vdW-DF-cx run on AgSe2Tl in R3m, no. 160 (remark: doubtful: it includes the strain energy of another functional's geometry) finished: ΔEf = -0.05 eV atom⁻¹
DFT (PBE) run on ordered In0.25Ga0.5Al0.25P in R3m, no. 160 finished: ΔEf = -0.40 eV atom⁻¹